a single Au adatom at a B step (with a triangular microfacet) of Ti(0001) / r2SCAN+rVV10 (remark: this method missed its lab check on barriers) / diffusion barrier for hopping along the lower step edge 0.316 eV / interlayer hopping barrier Ea, upper step edge → lower terrace 0.609 eV / energy barrier for an adatom at the upper step edge to descend by exchange with a step-edge atom 0.288 eV